First-principles data

1. In4AlAs5 (I-4m2), on the lattice of In4AlP5: GW (G₀W₀@r²SCAN) calculated electronic band gap 1.5 eV
2. NbIr2Cu (I4/mmm): LDA calculated electronic band gap 0.0 eV
3. trigonal In3Rh2 (P-3m1), uniaxial ε_[0001] = -2.4%, ε_⊥ = 0: HSE06 calculated electronic band gap 0.0 eV
4. orthorhombic RbO2Cl (Cmcm): HSE06 calculated electronic band gap 4.3 eV
5. orthorhombic Ta2Se5 (Cmmm): HSE06 calculated electronic band gap 0.0 eV
6. SeO2 (P42/mbc): GLLB-SC calculated electronic band gap 5.9 eV
7. tetragonal Al2In2P3As (P-4m2), uniaxial ε_[110] = +3%, ε_⊥ = 0: HSE06 calculated electronic band gap 1.8 eV
8. orthorhombic TaHfB2 (Amm2): PBEsol calculated electronic band gap 0.0 eV
9. triclinic Li4Te3S (P1): HSE06 calculated electronic band gap 1.2 eV
10. rhombohedral HfZnN2 (R-3m): PBE0-1/3 calculated electronic band gap 3.6 eV
11. hexagonal SiSn (P6_3mc), -2% equibiaxial strain in (0001): HSE06 calculated electronic band gap 0.9 eV
12. orthorhombic Cs3FrI4 (Cmmm), cell parameters taken from FrCs3Br4: HSEsol calculated electronic band gap 4.9 eV
13. orthorhombic InLaO3 (Imma): PBEsol calculated electronic band gap 2.7 eV
14. ScAlN2 (P4/mmm), at 1.5 GPa: sX-LDA calculated electronic band gap 1.6 eV
15. orthorhombic Al6Ga3ZrHf2 (Fmmm), +0.8% equibiaxial strain in (001): r2SCAN calculated electronic band gap 0.0 eV
16. Sc3MoRu2 (P4/mmm): HSE06 calculated electronic band gap 0.0 eV